r²SCAN+D3(BJ) run on ZnGeO3 (#15) finished: mean clamped-ion dielectric constant = 3.728, mean long-wavelength refractive index = 1.931